{"formula": "trigonal RuI3", "sg": "P-31m, #162", "case": "two-dimensional crystal, 2-layer", "xc": "r2SCAN", "electronic density of states near the Fermi level (within about 0.2 eV) [states/eV per atom]": 0.737, "spin polarization P close to the Fermi level [%]": -85.80, "largest single-site spin moment (m_max) [Bohr magnetons]": 0.661}
{"formula": "tetragonal TiNbGe", "sg": "I4/mmm, #139", "case": "(001) slab, 14.2-Å-thick slab", "xc": "PBEsol", "electronic density of states near the Fermi level (within about 0.2 eV) [states/eV per atom]": 0.818}
{"formula": "hexagonal Sr2NiCu", "sg": "P63/mmc, #194", "xc": "HSE06", "electronic density of states near the Fermi level (within about 0.2 eV) [states/eV per atom]": 0.601}
{"formula": "Fe5Pt2Pd2Ni", "sg": "P4mm", "case": "(110) surface, 5.6 Å film", "xc": "HSE12", "electronic density of states near the Fermi level (within about 0.2 eV) [states/eV per atom]": 0.227, "largest single-site spin moment (m_max) [Bohr magnetons]": 3.628}
{"formula": "monoclinic Mg2GaAl2", "sg": "P2/m, #10", "case": "(001) slab, 13.8-Å-thick slab", "xc": "vdW-DF", "electronic density of states near the Fermi level (within about 0.2 eV) [states/eV per atom]": 0.529}
{"formula": "tetragonal TiW2Mn", "sg": "P4/nmm, #129", "xc": "v2-sregTM", "electronic density of states near the Fermi level (within about 0.2 eV) [states/eV per atom]": 0.539}
{"formula": "tetragonal Mg3RhCu2", "sg": "P4/mmm, #123", "case": "(110) slab, 6.6-Å-thick slab", "xc": "r2SCAN", "remark": "doubtful", "electronic density of states near the Fermi level (within about 0.2 eV) [states/eV per atom]": 0.316}
{"formula": "monoclinic PdGa3Sn", "sg": "P21/m, #11", "case": "(010) slab, 7.8-Å-thick slab", "xc": "LDA", "electronic density of states near the Fermi level (within about 0.2 eV) [states/eV per atom]": 0.307}